DFT results

1. smirnite (Bi2O2(TeO3)): r²SCAN+rVV10 nearest-neighbour bond length d(Te–O) 1.87 Å, nearest-neighbour bond length d(Bi–O) 2.06 Å
2. AuSBr (space group P2_1/c): r²SCAN+rVV10 nearest-neighbour bond length d(Au–S) 2.36 Å, nearest-neighbour bond length d(Au–Br) 2.48 Å
3. Cd(H2PO3)2·H2O (space group P-1): r²SCAN+rVV10 nearest-neighbour bond length d(H–O) 0.97 Å, nearest-neighbour bond length d(H–P) 1.39 Å, nearest-neighbour bond length d(P–O) 1.51 Å, nearest-neighbour bond length d(Cd–O) 2.25 Å
4. Sc3Te (space group Cmcm): r2SCAN nearest-neighbour bond length d(Sc–Te) 2.91 Å
5. Sn2MoO6 (space group P4_2/mnm): r²SCAN+U nearest-neighbour bond length d(Mo–O) 2.01 Å, nearest-neighbour bond length d(Sn–O) 2.05 Å
6. Cu2MgGeSe4 (space group I-42m): r2SCAN nearest-neighbour bond length d(Ge–Se) 2.40 Å, nearest-neighbour bond length d(Cu–Se) 2.41 Å, nearest-neighbour bond length d(Mg–Se) 2.59 Å
7. Ag3Sn2Si3P6 (space group I-43m): r2SCAN nearest-neighbour bond length d(Si–P) 2.26 Å, nearest-neighbour bond length d(Ag–P) 2.61 Å, nearest-neighbour bond length d(Sn–P) 2.62 Å
8. pyrochlore La2Ir2O7: r2SCAN nearest-neighbour bond length d(Ir–O) 2.03 Å, nearest-neighbour bond length d(La–O) 2.27 Å
9. YInBr6 (space group C2): r²SCAN+rVV10 nearest-neighbour bond length d(In–Br) 2.69 Å, nearest-neighbour bond length d(Y–Br) 2.80 Å
10. GaCrTaO6 (space group P4_2nm): r2SCAN nearest-neighbour bond length d(Cr–O) 1.89 Å, nearest-neighbour bond length d(Ta–O) 1.95 Å, nearest-neighbour bond length d(Ga–O) 1.96 Å
11. IrCuB (space group Fdd2): r2SCAN nearest-neighbour bond length d(Ir–B) 2.05 Å, nearest-neighbour bond length d(Cu–B) 2.21 Å
12. KSnP (space group P63mc): r²SCAN+rVV10 nearest-neighbour bond length d(Sn–P) 2.63 Å, nearest-neighbour bond length d(K–P) 3.20 Å